Simulation summary

Crystal  Symmetry  System  Method  Remark  Result
zinc blende SiGe  F4̄3m  Oᵢ–Hᵢ, an ordered alloy, charge 0, spin 1/2, about Cs symmetry, nucleus: H with 1 Si at 1.52 Å, part of the defect, 4.59 Å from the atom with the most spin  hybrid DFT (HSE06)  this charge is never the stable one  A_iso(¹H) 0.86 MHz; ¹H dipolar hyperfine coupling T (A∥ = a_iso + 2T) 0.62 MHz; Voronoi spin population of the atom 0.005 electrons
zinc blende indium phosphide  -  Na_In  DD-RSH-CAM  -  emission bandwidth at 300 K for electron capture by a center of charge -1 0.28 eV
aqueous oxidation of the Si-H bond of Si(SiH3)(CH3)(OH)-H (a cluster model of silicon with carbon) by H2O2  -  3 further explicit waters, etchant at 1 mol/L, an alternative to the lowest path found, one-step oxidation  PBE0-D3(BJ)/SMD//B3LYP-D4  this method missed its lab check  maximum Gibbs energy rise from the reactants or any minimum to a later transition state at 25 °C 126.3 kJ/mol
gas-phase formation of BCl₂SiH₃ and HCl from BCl₃ and SiH₄ by silylation  -  -  PW6B95-D3(BJ)//ωB97X-D3(BJ)  not checked against measurements  enthalpy of reaction at 298 K 92.4 kJ/mol
bare tungsten(110)  -  reaction Mo(NMe2)4 → Mo(NMe2)3* + NMe2* (Mo(NMe2)4 = tetrakis(dimethylamido)molybdenum) at a full inhibitor layer of bis(dimethylamino)dimethylsilane (bound by SiMe2(NMe2)2 → SiC4H12N* + C2H6N*; 1.3 per nm²), 1.48 nm² cell  optB88-vdW//r2SCAN+rVV10  not checked against measurements; a product has no bond to the surface, and might desorb; the inhibitors move aside, over an unknown barrier  reaction energy before product desorption, relative to the separated reactants 0.72 eV
zircon-type hafnium silicate  -  N_O, charge +3, spin 1, about C1 symmetry  DD-PBE0 on HSE06 geometries  such values missed their lab check; this charge is never the stable one; a lower, rearranged state exists; not corrected for spin contamination  D_SS 46087 MHz; unsigned ZFS E value (electron spin dipolar term only) 511 MHz
disilicon dinitride oxide (Si₂N₂O)  Cmc2₁  O_N, charge 0, spin 1/2, about C1 symmetry, nucleus: N with 3 Si at 1.73 to 1.74 Å, 2.67 Å from the atom with the most spin  DD-PBE0 on HSE06 geometries  this charge is never the stable one  isotropic part of the nitrogen-14 hyperfine tensor 8.61 MHz; b(¹⁴N) in A∥ = a + 2b 2.54 MHz; ¹⁴N nuclear quadrupole coupling constant -2.01 MHz; Voronoi spin population of the atom 0.057 electrons
tungsten disilicide (WSi₂)  I4/mmm  silver diffusing by the vacancy mechanism, on W's site, paired with a vacancy of W  RPBE on r2SCAN geometries  not checked against measurements; an upper bound; activation energies built on it missed their lab check  barrier to migration parallel to the (001) plane 6.60 eV; E_m (3D), upper bound 7.53 eV; energy of the highest solute–vacancy exchange transition state above the lowest-energy solute–vacancy pair 2.81 eV